Computed values

| crystal | system | functional | position of the slab's highest filled level prior to reaction, with the vacuum level set to zero [eV] | slab LUMO energy vs. vacuum before the reaction step [eV] | Δμz per cell (TS − initial surface, z pointing out of the surface) [e Å] |
|---|---|---|---|---|---|
| α-cristobalite SiO2(101) surface with 4.9 single silanols/nm² | etch step (*O)2SiF2 + MeOH(g) → (*O)SiF2(OCH3) + *OH (MeOH breaking the Si-O back bond; once the site has reacted with 1 HF), 1.63 nm² supercell | r2SCAN+rVV10 | -8.20 | -1.59 | 0.24 |